We ran r²SCAN on ThB12 (thorium dodecaboride) (Fm-3m, No. 225) and found that its E_f is -0.26 eV/atom.
When a sheet of TiHf2Se6 (C2/m, No. 12) (2-layer) is calculated with rev-vdW-DF2, the work function is 5.51 eV.
When a neutral vacant platinum site in PtSnS2Te2 (Cm, No. 8) (24-atom supercell) is calculated with GGA-PBEsol (remark: doubtful), the total spin moment ms of the cell is 0.291 μ_B and the max. atomic spin moment ms is 0.066 μ_B.
We ran revTPSS on Na2BiNbO6 (Fm-3m) and found that its E_f is -1.67 eV/atom.
When a neutral vacant silicon site (site 3 of 3) in Ge2Si3C3Sn2 (P3m1, No. 156) (30-atom supercell) is calculated with PBE+D3(BJ) (remark: doubtful), the mean density of states in a window of roughly ±0.4 eV centred on EF is 0.133 states/eV per atom.
When a sheet of SnPbBr6 (R3, No. 146) (1 monolayer) is calculated with DFT-LDA (remark: doubtful), the electron affinity is 5.28 eV.
When the (0001) surface of InGaO3 (R-3) (4.7 Å film) is calculated with PBE0@PBE, the calculated smallest valence-to-conduction band gap at the same k-point is 3.741 eV. In the lab, bulk InGaO3 (β-Ga2O3 type, C2/m) shows a band gap of 3.3 eV (approximate).
We ran PET-OMAD-S (machine-learned potential) on a neutral vacant germanium site in GeSi7 (R3, No. 146) (32-site supercell, μ_Si at the Si-rich limit) and found that its E_f is 2.43 eV.